Q: What does RPBE//r2SCAN+rVV10 give for the reaction Hf(acnac)* + Hacnac(g) → Hf(acnac)2* + H* (on O) (acnac = 4-iminopent-2-en-2-olate) at a top Hf atom (originally bonded to 5 O) on bare amorphous HfO2 surface (lateral cell area of 1.19 nm²) (remark: not checked against measurements; a state may be metastable; one patch of a glass that a learned potential made)?
A: The energy of reaction for ligand uptake is 1.35 eV.